First-principles data

Ba2CoAuN2 [Pmmm] by DFT-LDA (remark: doubtful: it includes the strain energy of another functional's geometry) -> formation energy -0.6 eV atom⁻¹
Li3TaS3Te [R3m] by MACE-MPA-0 (machine-learned potential) -> formation energy -1.1 eV atom⁻¹
SrTlAlSe4 [P4/nbm] by HSE -> formation energy -1.1 eV atom⁻¹
Hf4C2GeZn [P-6m2] by PET-MAD-S 1.6 (machine-learned potential) -> formation energy -0.8 eV atom⁻¹
rubidium thallium chloride (Rb2TlCl5) [I4mm] by r²SCAN -> formation energy -1.6 eV atom⁻¹
scandium titanium hafnium nitride (ScTiHfN) [P-3m1] by DFT-LDA (remark: doubtful: it includes the strain energy of another functional's geometry) -> formation energy -1.1 eV atom⁻¹
ordered YP0.2As0.8 [Immm] by GGA-PBEsol -> formation energy -1.6 eV atom⁻¹
Al3Y3AgCuZn [P-6] by r²SCAN -> formation energy -0.5 eV atom⁻¹
Cu2HgHfS3Se [Cm] by PET-OMAD-S (machine-learned potential) -> formation energy -0.6 eV atom⁻¹
HfPt2S2Se4 [P-3m1] by TPSS (remark: doubtful: it includes the strain energy of another functional's geometry) -> formation energy -0.7 eV atom⁻¹
MgRuIrSn intermetallic [F-43m] by r²SCAN -> formation energy -0.3 eV atom⁻¹
CuAgN2C2O2 [P-1], P-1-type order, 100% pairs of dissimilar atoms by mBEEF (remark: doubtful: it includes the strain energy of another functional's geometry) -> formation energy 0.3 eV atom⁻¹